At the r2SCAN level, an O atom (bonded to 1 In, 2 Ga and 2 Zn; 3.66 Å from the defect) at interstitial H (charge -1; as H on metal; nearest metals Zn at 1.7 Å, In at 1.8 Å, Ga at 2.9 Å, Zn at 3.0 Å and In at 3.2 Å) in InGaZnO4 in the amorphous phase (remark: such values missed their lab check; a learned potential made the glass; usually not the lowest form at this charge; includes a lasting rearrangement of the glass) shows a quadrupole coupling C_Q of ¹⁷O of 1.99 MHz and a field-gradient asymmetry η of 0.18.